We ran r2SCAN on a (110) slab of orthorhombic BaSn₂Te₃ (space group Pmc2₁) (slab thickness = 8.2 Å) and found that its theoretical smallest direct gap is 1.275 eV.

We ran PET-OMat-S (machine-learned potential) on the point defect Ru_Ti in tetragonal Ti₂C (space group I4₁/amd) (substitution level 1/16) and found that its substitution energy is 0.9 eV.

We ran MACE-MPA-0 (machine-learned potential) on the neutral point defect Oᵢ in tetragonal ordered GaP₀.₂₅As₀.₅Sb₀.₂₅ (space group P4̄2m) (32-atom supercell, referenced to the pure elements) (remark: doubtful) and found that its defect formation energy is -1.7 eV.

When a neutral O vacancy in SrB2PbO6 (space group R-3) (40-atom cell) is calculated with DD-RSH-CAM, the theoretical gap between filled and empty levels is 3.823 eV.

We ran r2SCAN+D4 on monoclinic AuAgTe₄ (space group P2/c) and found that its theoretical gap between filled and empty levels is 0.000 eV.

We ran HSE06 on hexagonal TiIrGe (space group P6̄m2) and found that its bulk modulus is 220 GPa.

We ran rev-vdW-DF2 on orthorhombic La₂Ru₂Al (space group Immm) (remark: doubtful: it includes the strain energy of another functional's geometry) and found that its energy of formation is -0.3 eV/atom.

We ran r2SCAN+D3(BJ) on monoclinic ZnPSeS₂ (space group C2/m) and found that its volume is 21 Å³/atom.

We ran r2SCAN on the point defect Sb_Ge (site 8 of 11) in monoclinic ordered Ge₀.₆₈₇₅Si₀.₃₁₂₅ (space group Cm) (substitution level 1/33) and found that its substitution energy is 1.2 eV.

When the (110) surface of TiRu2Ni3Al4 (space group P4mm) (6.3 Å film) is calculated with r2SCAN, the mean distance to the nearest neighbour is 2.474 Å, the distance between the film's outermost nuclei is 4.466 Å and the shortest distance between two atoms is 2.348 Å.

When S substituting for O (3-fold site) in CaH2PbO2Br2 (space group Cm) (1 in 8) is calculated with r2SCAN+rVV10, the theoretical widest gap near the Fermi level is 3.280 eV and the theoretical gap between filled and empty levels is 3.280 eV.

We ran HSE06 on a (110) slab of orthorhombic BaVS₃ (slab thickness = 17.2 Å) (remark: doubtful) and found that its electron affinity is 4.0 eV.

We ran PBEsol on tetragonal ordered Hf₀.₇₅Zr₀.₂₅C (space group P4/mmm) and found that its volume is 12 Å³/atom.

When a (001) slab of monoclinic Fe₂IrRh₆ (space group C2/m) (slab thickness = 6.4 Å) is calculated with r2SCAN, the surface energy is 2.2 J/m2.

When tetragonal LaRh₂B₂N (space group I4/mmm) is calculated with PET-OMat-S (machine-learned potential), the volume is 13 Å³/atom.

When the neutral point defect Liᵢ in monoclinic ordered HfS₀.₇₅SeTe₀.₂₅ (space group Pm) (24-atom supercell, referenced to the pure elements) is calculated with HSE06+D3(BJ) (remark: doubtful: it includes the strain energy of another functional's geometry), the defect formation energy is -1.7 eV.

When a (001) film of DyTiGe (roughly 8 Å in thickness, outermost Dy sites occupied by Lu) is calculated with rev-vdW-DF2+U, the work function is 3.3 eV.

We ran r2SCAN+rVV10 on a (112̄0) slab of trigonal Cd₃S₂Te (space group P3m1) (slab thickness = 10.7 Å) and found that its surface energy is 0.4 J/m2.

When a (101̄1) slab of hexagonal HfMn₆Sn₆ (space group P6/mmm) (slab thickness = 12.2 Å) is calculated with AM05, the work function is 4.2 eV.

When trigonal SrCaLaFe₃O₉ (space group P3m1) is calculated with PBEsol (remark: doubtful: the cell and its end members may not have kept one structure), the energy of mixing from Sr2LaFe3O9 and Ca2LaFe3O9 in the P-3m1 structure is 1.023 meV/atom.

When a (112̄0) slab of rhombohedral V₂Mn₃CoSi₂ (space group R3m) (slab thickness = 7.9 Å) is calculated with PBEsol (remark: doubtful), the surface energy is 3.0 J/m2.

When a (001) slab of tetragonal YAgS₂ (space group P4̄2₁m) (slab thickness = 4.1 Å) is calculated with HISS, the electron affinity is 3.1 eV.

When a (100) slab of monoclinic CaMg₂Zn₉ (space group C2/m) (slab thickness = 4.2 Å) is calculated with PBEsol, the surface energy is 1.1 J/m2.

We ran TM on the point defect W_Sc in tetragonal SrScPt₂In (space group I4̄m2) (substitution level 1/5) and found that its density of states within about 0.4 eV of the Fermi level is 0.675 states/eV per atom.